Calculated properties

| crystal | symmetry | functional | remark | formation energy per atom [eV atom⁻¹] |
|---|---|---|---|---|
| Ge2In2O5 | P-3m1 | rSCAN | doubtful: it includes the strain energy of another functional's geometry | -1.12 |
| Sm3Ni2Hg2 | Pnma | DFT-PBE | - | -0.34 |
| Re1 S8 Sn2 Ta1 | P2/m, #10 | DFT (LDA) | doubtful: it includes the strain energy of another functional's geometry | -0.60 |
| ordered WGe0.5Si1.5 | Cmmm, #65 | DFT-r2SCAN | - | -0.18 |